Computed values

Ge$_3$Si$_3$N$_8$ in No. 6, $\mathrm{Al_{Ge}}$ (site 2 of 3), 1-in-6 replacement by DFT (LDA) (remark: doubtful: it includes the strain energy of another functional's geometry) => substitutional energy -0.9 eV
CdZnTe$_2$ in No. 156, $\mathrm{V_{Te}}$[0] (site 2 of 6), 36-atom host supercell by HSE06@PBE => theoretical widest band gap in the vicinity of the Fermi level 1.750 eV, theoretical occupied-unoccupied gap 1.750 eV
1T-CrTe$_2$, atomically thin sheet, 4-layer slab by r2SCAN+rVV10 => magnetization M 0.8 Bohr magnetons per atom
In$_2$AsSb in No. 156 by DFT-PBE (remark: doubtful: the k-mesh, or the interpolation on it, may be too coarse) => S-wave velocity of the polycrystalline material 1.870 km s⁻¹, Debye temperature Θ$_D$ from the average sound velocity 193.9 K
Sc$_4$InN$_5$ in No. 87, (001)-oriented surface, 6.8 Å slab by rev-vdW-DF2 (remark: doubtful: it includes the strain energy of another functional's geometry) => E$_{surf}$ 1.3 J/m^2
TiO$_2$ in No. 62, (010)-oriented surface, 5.6 Å slab by DFT-PBEsol => mean nearest-neighbour distance 1.803 angstrom, geometric slab thickness excluding atomic radii 4.978 angstrom, minimum atomic pair distance r$_{min}$ 1.797 angstrom
FeSi-type MnSi, (001)-oriented surface, 6.8 Å slab by DFT-PBE => density of states N(E) averaged over approximately E$_F$ ± 0.2 eV 0.604 states/eV per atom, spin polarization near E$_F$ -30.25 %, maximum local spin moment 2.686 μ_B
roquesite (CuInS$_2$), $\mathrm{Co_{Cu}}$, 1-in-8 replacement by DFT-PBEsol => substitutional energy 0.9 eV
SiGe in No. 156, (11-20)-oriented surface, H-terminated 7.9 Å slab by RPBE (remark: doubtful: it includes the strain energy of another functional's geometry) => E$_{surf}$ with the bulk solid and H$_2$ molecules as reference states 0.084 J/m^2
BiSbTe$_3$ in No. 71 by DFT-PBE => cell length a 4.557 angstrom, b 6.429 angstrom, c-axis lattice parameter 22.64 angstrom, density 7.147 g/cm^3, mean nearest-neighbour distance 3.146 angstrom, minimum atomic pair distance r$_{min}$ 3.126 angstrom
gray As in No. 166, atomically thin sheet, 2-layer slab by r2SCAN+D3(BJ) => ionization potential 5.2 eV
Al$_6$PSb$_3$As$_2$ in No. 6 by DFT-PBEsol => ΔE$_f$ -0.2 eV/atom
Al$_2$SbBi in No. 99 by DFT (LDA) => density of states N(E) averaged over approximately E$_F$ ± 0.4 eV 0.231 states/eV per atom
NaReO$_4$ in No. 88, (001)-oriented surface, 11.5 Å slab by DFT-r2SCAN => E$_{surf}$ 0.2 J/m^2
BiSbS$_3$, atomically thin sheet by DFT-PBE => cell length a 6.926 angstrom, b 11.98 angstrom, mean nearest-neighbour distance 2.708 angstrom, thickness d from the bottommost to the topmost atom 6.583 angstrom, average distance between S and its 3 nearest neighbours 2.781 angstrom
Zn$_2$SSe in No. 156, $\mathrm{Al_{Zn}}$ (next to 1 S and 3 Se), 1-in-18 replacement by PET-OMat-S (machine-learned potential) => substitutional energy 0.1 eV